{"compound": "a-SiO₂ with 4.1 surface OH sites per nm²", "system": "loss peak (mostly the O-H stretch of hydrogen-bonded OH bonded to Si; the lower in wavenumber of 2 such) in the infrared difference spectrum (after less before, reacting groups only, field normal to the surface, 20 cm-1 line width) of the step O-H* + O-SiMe2(NMe2)* → (O)2SiMe2* + HNMe2 (earlier: SiMe2(NMe2)2 binds at O-H and loses NMe2 as HNMe2), 1.5 nm² cell", "method": "r2SCAN+rVV10", "remark": "such values missed their lab check in r2SCAN+rVV10; one small patch, and a learned potential made the glass; the product may have lower forms", "harmonic wavenumber [cm-1]": 3010}
{"compound": "bare buckled-dimer Si(100)-p(2×2) + F (16.9 nm⁻²)", "system": "recoil ejection of SiF3 from the surface, kick along the outward normal to the group SiF3 as a whole, which has 1 Si-Si bond to the surface and whose Si lies 0.67 Å below the highest atom, 1.18 nm² cell at 0 K, one trajectory after a recoil of 4.183 eV", "method": "r2SCAN molecular dynamics", "force pulling the SiF3 back (at 16.99 fs) [eV/Å]": 2.16, "force pulling the SiF3 back (at 39.57 fs) [eV/Å]": 2.19, "force pulling the SiF3 back (at 62.45 fs) [eV/Å]": 1.93, "force pulling the SiF3 back (at 98.41 fs) [eV/Å]": 0.66}
{"compound": "aqueous oxidation of the Si-Si bond of SiH2-SiH2 in the ring SiH2(SiH2)3 (a cluster model of amorphous silicon) by peracetic acid", "system": "3 further explicit waters, etchant at 1 mol/L, multistep oxidation", "method": "ωB97M-V/SMD//B3LYP-D4", "remark": "this method missed its lab check", "Gibbs energy of the reactant complex relative to the separated reactants (25 °C) [kJ/mol]": 25.4, "Gibbs energy of the intermediate relative to the separated reactants (with the bond whole, 25 °C) [kJ/mol]": 81.0, "Gibbs energy of the second transition state relative to the separated reactants (Si-O forms, Si-Si breaks, O-O breaks and 2 H transfers, 25 °C) [kJ/mol]": 93.6, "Gibbs energy of the product complex relative to the separated reactants (25 °C) [kJ/mol]": -504.8}
{"compound": "monoclinic ZrO2", "space_group": "P21/c", "system": "Si on Zr's site, net spin 1 μB at charge +1 and 0 μB at charge 0, in a metastable form at charge 0", "method": "DD-r2SCAN", "remark": "it has rearranged away from the named sites", "mass-weighted displacement ΔQ between the charge states (+1/0) [amu^½ Å]": 2.81, "largest displacement of an atom between the charge states (+1/0) [Å]": 0.22}
{"compound": "CN-precovered Ru(0001) (3.9 CN per nm²) with adsorbed C2", "system": "1.02 nm² cell", "method": "rev-vdW-DF2", "shortest bond from adsorbate C to surface Ru [Å]": 2.04, "C-C bond length within the adsorbate [Å]": 1.37}
{"compound": "non-crystalline In–Ga–Zn oxide with [In]:[Ga]:[Zn] = 1:3:2", "system": "interstitial H (charge 0; as H on metal; nearest metals Zn at 1.8 Å, Ga at 1.9 Å, Ga at 2.8 Å, Ga at 2.8 Å and Zn at 3.1 Å)", "method": "r²SCAN", "remark": "not checked against measurements; a learned potential made the glass; this form is never the stable one in HSE06", "standard deviation of the whole ESR pattern from In, Ga and H hyperfine splittings [mT]": 16.1, "standard deviation of the whole ESR pattern from In, Ga and H hyperfine splittings (without the nucleus that adds most) [mT]": 8.9, "participation ratio of the spin (as a share of a cell of about 170 atoms)": 0.037}
{"compound": "gaseous TaOCl2⁺", "system": "singlet, cation of: dichlorooxotantalum", "method": "ωB97X-D3(BJ)", "harmonic wavenumber (mode 1 of 6 in ascending order) [cm-1]": 113, "harmonic wavenumber (mode 2 of 6 in ascending order) [cm-1]": 187, "harmonic wavenumber (mode 3 of 6 in ascending order) [cm-1]": 245, "harmonic wavenumber (mode 4 of 6 in ascending order) [cm-1]": 470, "harmonic wavenumber (mode 5 of 6 in ascending order) [cm-1]": 476, "harmonic wavenumber (mode 6 of 6 in ascending order) [cm-1]": 1100}
{"compound": "non-crystalline In–Ga–Zn oxide with [In]:[Ga]:[Zn] = 5:1:6", "system": "O atom (neighbours Zn at 1.99 Å (which has 4 O), In at 2.12 Å (5 O), In at 2.16 Å (5 O)), defect-free, quenched sample 2, 1 eV broadening, energy scale calibrated to ZnO's measured peak", "method": "LAK with a full core hole on r2SCAN geometries", "remark": "not checked against measurements; a learned potential made the glass", "peak cross-section of the O K-edge absorption (1st of 3 peaks) [Mb]": 0.99, "peak cross-section of the O K-edge absorption (2nd of 3 peaks) [Mb]": 0.65, "peak cross-section of the O K-edge absorption (3rd of 3 peaks) [Mb]": 0.45}
{"compound": "elementary step SiH₄(ads) + F(ads) → SiH₃(ads) + HF(ads) on C54-TiSi₂(111) with Si termination", "method": "harmonic transition-state theory on optB88-vdW//rev-vdW-DF2", "remark": "the same calculation in rev-vdW-DF2 missed its lab check on barriers; a pose with a barely broken bond is lower; the barrier may be far too high, as the path may not begin at the reactant's lowest pose", "log10 of the forward rate constant in s⁻¹ (200 °C, per site at unit coverages)": -5.1, "log10 of the forward rate constant in s⁻¹ (300 °C, per site at unit coverages)": -2.5, "log10 of the forward rate constant in s⁻¹ (400 °C, per site at unit coverages)": -0.6}
{"compound": "gas-phase dissociation PEt2 → PEt + C2H5", "method": "ωB97M-V//ωB97X-D3(BJ)", "remark": "not checked against measurements", "bond dissociation energy at 0 K [eV]": 2.84}
{"compound": "sapphire (Al₂O₃)", "system": "V_Al center, charge -2, spin 1/2, about C1 symmetry, nucleus: Al with 6 O at 1.83 to 1.95 Å, 1.87 Å from the atom with the most spin", "method": "HSE", "quadrupole coupling eQVzz/h of ²⁷Al [MHz]": -1.65, "field-gradient asymmetry η": 0.36, "net spin on the atom (in its Voronoi cell) [electrons]": -0.007, "net s spin on the atom (in its PAW sphere) [electrons]": -0.003, "net p spin on the atom (in its PAW sphere) [electrons]": -0.005, "net d spin on the atom (in its PAW sphere) [electrons]": -0.001}
{"compound": "CaF₂(111) surface", "system": "ligand transfer F* + SiCl4 → Cl* + SiFCl3, which hands Cl to a top Ca atom (originally bonded to 7 F), 1.52 nm² cell", "method": "r2SCAN+rVV10", "remark": "this method missed its lab check on barriers", "activation barrier (from the adsorbed state) [eV]": 0.36, "transition-state energy (relative to the separated reactants) [eV]": -0.15, "reverse barrier (from an intermediate) [eV]": 1.09, "overall barrier (largest rise from any state to a later one, desorption included) [eV]": 0.52}
{"compound": "an extra Ru atom in hydrogenated amorphous silicon, with 10% H", "system": "charge +1, mean over cells", "method": "HSE06 on r2SCAN geometries", "remark": "not checked against measurements; a learned potential made the glass; a saddle is unconfirmed; a lower path may be missing; an electronic state is unsure; charge or spin leaves the guest in some cells", "barrier to migrate 10 Å from its lowest site [eV]": 2.16}
{"compound": "the reaction Ta(CH3)3Cl2* + AlH2* → Ta(CH3)3Cl* + AlH2Cl* on Al-terminated Al3Ta(110)", "method": "rev-vdW-DF2", "remark": "this method puts whole depositions too far uphill; an adsorbed state has a lower form, perhaps behind a barrier", "reaction energy (each species adsorbed separately) [eV]": -2.35}
{"compound": "amorphous InGaZnO4", "system": "O atom (bonded to 1 In, 1 Ga and 1 Zn at 1.84 to 2.02 Å), defect-free, quenched sample 2", "method": "r²SCAN", "remark": "such values missed their lab check; a learned potential made the glass", "quadrupole coupling C_Q of ¹⁷O [MHz]": 5.36, "field-gradient asymmetry η": 0.87}
{"compound": "Cl at the Se site of a free-standing 2H-phase Janus MoSSe monolayer", "method": "r2SCAN+rVV10", "remark": "a further charge may be stable", "most stable charge with Fermi level in mid gap [e]": 1}